First-principles data

orthorhombic Hf2ZrGa3Al6 intermetallic in Fmmm, at 2 GPa; PET-OMat-S (machine-learned potential) (remark: without LO-TO splitting); highest optical phonon frequency at Γ 328 1/cm
hexagonal scandium lutetium oxide (ScLuO3) in P-6m2; PBEsol; formation energy -3.41 eV/atom
α-PbO in P4/nmm; HSE06; calculated energy band gap 1.91 eV [lab value: band gap 1.92 eV (α-PbO litharge, tetragonal)]
LaRh2PtB in P4/mmm; PET-OMat-S (machine-learned potential); softest optical mode frequency at q = 0 (negative if unstable) 69.70 1/cm